Simulation summary

| crystal | space group | case | method | remark | result |
|---|---|---|---|---|---|
| rutile-structured TiO2 with Ti-site co-substitution of 2 Ga and 2 Ta per 8-f.u. supercell | - | lowest-energy configuration found, relaxed at zero stress, space group Cm, ideal rutile axes a ≤ b, single domain, clamped, 0 K | r2SCAN+rVV10 with PBEsol's Born charges and ε∞ | this method missed its lab check; a very soft mode makes the permittivity uncertain along one axis; functionals disagree on whether it's polar; the cell is polar, so this may be a frozen ferroelectric's response; undoped rutile TiO2 comes out much too soft | average static dielectric constant 133; static dielectric tensor component εaa 168; static dielectric tensor component εbb 168; static dielectric constant along c 63.8 |
| AlCu3 | No. 59 | randomly located copper vacancy defects (V_Cu), concentration 8% on the copper sublattice, 6.2 per 100 sites overall | r2SCAN on PBEsol geometries | a cell changed shape, which a film might not allow | density of states at the Fermi level 0.26 states/(eV atom) |